Calculations on a surface Cu atom (bonded to 2 O; 0.7 Å below the surface's top heavy atom; one of 12 alike) of bare Cu2O(111) with r2SCAN ΔSCF on r2SCAN+rVV10 geometries (remark: its lab check passed, but had no case like this; another termination may be more stable; the surface is metastable, as it has a lower form; less sure, as electrons probably drifted into a level that the hole pulls down; less sure for a transition metal in a compound) yield a Cu 2p3/2 relative binding energy (substrate line set to zero) of 0.27 eV and a Cu 2p3/2 core-level shift from the substrate line (final-state part only) of 0.01 eV.